According to DFT-HSE06, C at the Al position (CAl) in a-Al40O60 (at.%) (remark: this method missed its lab check; a learned potential made the glass; only 3 of 6 sites gave a value) has a standard deviation over sites of the vertical level above valence band (charge -1 to 0) of 0.14 eV.
According to DFT-HSE06, Lu at the Y position (LuY) in a-Y40O60 (at.%) (remark: this method missed its lab check; a learned potential made the glass; only 3 of 6 sites gave a value) has a standard deviation over sites of the vertical level above valence band (charge +1 to 0) of 0.49 eV.
According to DFT-HSE06, electrons trapped by the film itself in amorphous HfSiO4 (remark: this method missed its lab check; a learned potential made the glass) has a standard deviation over sites of the vertical level above valence band (charge -1 to 0) of 0.26 eV and a standard deviation over sites of the vertical level above valence band (charge -2 to -1) of 1.60 eV.
According to DFT-HSE06, B at the Si position (BSi) in a-Hf18.18Si18.18N18.18O45.45 (at.%) (remark: this method missed its lab check in oxides; a learned potential made the glass) has a standard deviation over sites of the vertical level above valence band (charge 0 to -1) of 0.27 eV.
At the DFT-HSE06 level, Fe at an interstitial site (Fe_i) in a-Ta28.57O71.43 (at.%) (remark: this method missed its lab check; a learned potential made the glass) shows a standard deviation over sites of the vertical level above valence band (charge +3 to +2) of 0.16 eV, a standard deviation over sites of the vertical level above valence band (charge +2 to +3) of 0.18 eV and a standard deviation over sites of the vertical level above valence band (charge +1 to +2) of 0.24 eV.
According to DFT-HSE06, Ru at the Hf position (RuHf) in a-Hf33.33O66.67 (at.%) (remark: this method missed its lab check; a learned potential made the glass; only 3 of 6 sites gave a value) has a standard deviation over sites of the vertical level above valence band (charge +1 to +2) of 0.29 eV.
At the DFT-HSE06 level, Be at the Si position (BeSi) in a-Si33.33O66.67 (at.%) (remark: this method missed its lab check; a learned potential made the glass; HSE06 spreads holes too much in silica; often inside a band) shows a standard deviation over sites of the vertical level above valence band (charge 0 to -1) of 1.61 eV.
At the DFT-HSE06 level, N at an interstitial site (N_i) in a-La20Al20O60 (at.%) (remark: this method missed its lab check; a learned potential made the glass; only 3 of 6 sites gave a value) shows a standard deviation over sites of the vertical level above valence band (charge +1 to 0) of 0.91 eV.
According to DFT-HSE06, N substituting for O in a-InGaZnO4 (remark: this method missed its lab check; a learned potential made the glass; often inside a band) has a standard deviation over sites of the vertical level above valence band (charge 0 to -1) of 0.44 eV.
According to DFT-HSE06, Pb at the Si position (PbSi) in a-Si40N40O20 (at.%) (remark: this method missed its lab check in oxides; a learned potential made the glass; only 2 of 6 sites gave a value) has a standard deviation over sites of the vertical level above valence band (charge +1 to 0) of 1.32 eV.
According to DFT-HSE06, antisite Si on the N site (SiN) in a-N57.14Si42.86 (remark: this method missed its lab check in oxides; a learned potential made the glass; only 2 of 6 sites gave a value) has a standard deviation over sites of the vertical level above valence band (charge +1 to +2) of 0.51 eV and a standard deviation over sites of the vertical level above valence band (charge +1 to 0) of 0.07 eV.
At the DFT-HSE06 level, interstitial Ag in amorphous Nb2O5 (remark: this method missed its lab check; a learned potential made the glass; only 3 of 6 sites gave a value; often inside a band) shows a standard deviation over sites of the vertical level above valence band (charge +2 to +3) of 0.04 eV.